DFT results

Calculations on BrIPd (No. 4) with a calculation of effective masses (r2SCAN on HSE06+D3's structure, without spin-orbit coupling) yield an avg. mh* of 1.27 m_e, an electron DOS mass of 0.64 m_e, an electron effective mass in the lightest direction of 0.28 m_e, a largest principal value of the conduction-band effective mass tensor of 0.66 m_e, a CB to CB+1 separation ΔE at the CBM k-point of 0.59 eV and a density of states effective mass of holes mdh of 1.64 m_e.